Calculated properties

We ran DFT (r2SCAN) on MnNiSn(11-20) (P63/mmc) (d_slab = 8.6 Å) and found that its N(E) within ~0.2 eV of EF is 0.505 states/eV per atom, its spin polarisation near the Fermi level is -26.72 % and its largest local spin magnetic moment μ_spin is 4.141 Bohr magnetons.

We ran DFT (r2SCAN) on Ti-site Zr in TiS2 (titanium disulfide) (I41/amd) (1 of 8 replaced) and found that its a-axis lattice constant is 7.009 Å, its c-axis lattice parameter is 9.865 Å, its average of the 6 shortest interatomic distances from the doping site is 2.546 Å and its change in cell volume per atom is 2.618 %.

We ran DFT (r2SCAN) on Au2CuAgGe8P8 (P2) and found that its D_calc is 6.080 g/cm3, its mean nearest-neighbor separation is 2.353 Å, its a-axis lattice constant is 6.425 Å, its b-axis length is 3.854 Å, its c-axis lattice parameter is 15.38 Å and its lattice angle β of the conventional cell is 91.80 deg.

When MnAl (manganese aluminum) (I41/amd) is calculated with DFT (r2SCAN), the N(E) within ~0.2 eV of EF is 0.339 states/eV per atom, the average band velocity magnitude at EF is 4.862 10⁵ m/s, the spin polarisation near the Fermi level is -24.77 % and the largest local spin magnetic moment μ_spin is 3.070 Bohr magnetons. As measured, MnAl (τ, P4/mmm) has an ordered moment of 1.94 μB (for Mn).

We ran DFT (r2SCAN) on a neutral Pt vacancy (site 2 of 2) in Ca4Pt3 (R-3m) (28-atom cell) and found that its N(E) within ~0.4 eV of EF is 0.401 states/eV per atom.

When TaRhAl2 (P4/mmm) is calculated with DFT-PBEsol, the B0 is 184 GPa.

We ran hybrid DFT (HSE06) on NbRu5Si4(101) (P4/mmm) (d_slab = 8.6 Å) (remark: doubtful) and found that its N(E) within ~0.2 eV of EF is 0.314 states/eV per atom.

When a neutral Hf vacancy in Hf2Zr5C7 (R-3m) (42-atom cell) is calculated with r²SCAN+SOC, the N(E) within ~0.4 eV of EF is 0.255 states/eV per atom.

When BaGa3Al(100) (I4mm) (d_slab = 13.6 Å) is calculated with hybrid DFT (HSE06), the workfunction is 3.5 eV.

When Ba2InGa3O8 (R-3m) is calculated with DFT (r2SCAN) (remark: doubtful), the harmonic mean of the directional hole effective masses is 2.869 m0.

When Ti3W3Al2(10-10) (R32) (d_slab = 8.2 Å) is calculated with DFT (r2SCAN), the surface energy is 2.4 J/m2.

We ran optB88-vdW on Ti2WAl(110) (P4/mmm) (d_slab = 6.8 Å) and found that its workfunction is 4.8 eV.

When a neutral interstitial H atom in Y2RhPt5 (Pbam) (supercell size: 32 atoms) is calculated with DFT (LDA), the N(E) within ~0.4 eV of EF is 0.747 states/eV per atom.

When a neutral Al vacancy (site 2 of 3) in W2MoAl3N6 (P3m1) (48-atom cell, from the pure elements) is calculated with DFT-PBEsol (remark: doubtful), the E_f is 6.5 eV.

We ran DFT (r2SCAN) on a thin (100)-oriented layer of MgRuGa (ca. 10 Å thick, in the ordered crystal's own setting, outermost Ga sites occupied by Al) and found that its N(E) within ~0.2 eV of EF is 0.499 states/eV per atom.

When GdBiO3 (Cm) is calculated with LC-ωPBE, the total magnetic moment per atom is 1.4 μB/atom.